Calculated properties

A surface W atom (bonded to 10 W, and to 2 C of the adsorbate; 0.1 Å above the adsorbate-free surface's top heavy atom) beside intact adsorbed Ru(EtCp)2 on bare W(110) (coverage 0.88 per nm²) was studied in PBEsol ΔSCF on r2SCAN+rVV10 geometries (remark: its lab check passed, but had no case like this; partly dissociated, with a bond stretched by over 18%), where its W 4f7/2 chemical shift referenced to the substrate's own W 4f7/2 line equals -0.20 eV.

the breakup of surface-bound CCO into adsorbed CO and a C adatom on the (321) face of molybdenum already carrying 18.9 oxygen atoms per square nanometer (A = 1.11 nm²) was studied in r2SCAN+rVV10//rev-vdW-DF2 (remark: the same calculation in rev-vdW-DF2 missed its lab check on clean surfaces' barriers; the surface itself rearranges; the layer rearranges into a lower form than its reference; an adsorbed state may be short-lived; the layer has a lower arrangement that the search missed; counts from the reactant's rearranged layer; may include a further rebuilding of the surface), where its E_TS − E_IS, with the adsorbed reactant as initial state equals 1.84 eV.

K migration by the vacancy mechanism in Pd2Si in P-62m (on Pd's site, paired with a vacancy of Pd) was studied in RPBE on r2SCAN geometries (remark: the same calculation in r2SCAN missed its lab check), where its activation energy of diffusion at a fixed vacancy concentration equals 0.68 eV.

the aqueous conversion of [Sc(C4H5O6)(H2O)6]²⁺ (dodecahedral, singlet, ligand bound by 1 alcohol OH and 1 carboxyl O, protonated at alcohol O, carboxyl O and coordinated alcohol O) to [Sc(C4H5O6)(H2O)5]²⁺ (square antiprismatic, singlet, ligand bound by 1 alcohol OH and 2 carboxyl O, protonated at alcohol O, carboxyl O and coordinated alcohol O) (balanced by liquid water; ligand, in any protonation state: L-tartrate) was studied in ωB97M-V/SMD//B3LYP-D4 with no outer waters (remark: not checked against measurements), where its standard free energy change ΔG° at 25 °C equals -0.9 kJ mol⁻¹.